First-principles data

bare (110)-oriented tungsten surface, surface W atom (bonded to 10 W, and to 2 C of the adsorbate; level with the adsorbate-free surface's top heavy atom; one of 2 alike) beside reacted hexafluorobutadiene (split into 3 × F (on W) and C4F3 (on W)), coverage 0.88 per nm² by r2SCAN ΔSCF on r2SCAN+rVV10 geometries (remark: its lab check passed, but had no case like this; other products may be lower) -> core-level W 4f7/2 binding energy (from the Fermi level, calibrated to one measured line) 31.15 eV, core-level W 4f7/2 binding-energy shift (relative to the substrate's own line) -0.24 eV, initial-state part of the W 4f7/2 shift (relative to the substrate's own line) -0.15 eV, final-state (screening) part of the W 4f7/2 shift (relative to the substrate's own line) -0.09 eV